Calculated properties

ωB97X-D3(BJ) run on gas-phase conversion of SiBr(OH)3 to Si(OH)4 via protonolysis by H2O with release of HBr finished: entropy change of the reaction at 298 K and 1 bar = -15.0 J/(mol K), vibrational zero-point term in ΔrH = -4.3 kJ/mol